Simulation summary

Q: What does RPBE give for substitutional Ta on the Si sublattice at the (211) twin boundary in C11b WSi2 (one solute atom per 0.85 nm²) (remark: not checked against measurements)?
A: The segregation energy from a substitutional site in bulk WSi2 (negative if bound) (most stable site) is -2.86 eV.